crystal, symmetry, method, result
Sn6Au2Co, "P21/c, no. 14", DFT-r2SCAN, volume 23 Å³/atom
CoLi6OF6, "C2/m, no. 12", r²SCAN+U, field gradient Vzz (Co) -8.42 ×10²¹ V/m²; field gradient's asymmetry (Co) 0.74; quadrupole coupling size (Co) 85.5 MHz; highest NQR line (Co) 17.3 MHz; field gradient Vzz (O) -5.98 ×10²¹ V/m²; field gradient's asymmetry (O) 0.02
LaCoC, P21/c, DFT-r2SCAN, mean Bader charge (La) 1.32 e; mean Bader charge (Co) -0.04 e; mean Bader charge (C) -1.28 e
Ge2VF8, "P-1, no. 2", r²SCAN+U+rVV10, field gradient Vzz (Ge) -20.6 ×10²¹ V/m²; field gradient's asymmetry (Ge) 0.30; quadrupole coupling size (Ge) 97.5 MHz; highest NQR line (Ge) 16.1 MHz; field gradient Vzz (V) -0.98 ×10²¹ V/m²; field gradient's asymmetry (V) 0.67
TaCr4Al, F-43m, DFT-HSE06, computed band gap 0.0 eV
GaPtLaCa, "Amm2, no. 38", DFT-r2SCAN, reflectance (450 nm) 44 %; reflectance (550 nm) 49 %; reflectance (633 nm) 59 %; reflectance (650 nm) 61 %
CoCeTlF6, "P-31c, no. 163", r²SCAN+U, volume 19 Å³/atom
FeMg2F6, "P42/mnm, no. 136", r²SCAN+U, bulk modulus 107 GPa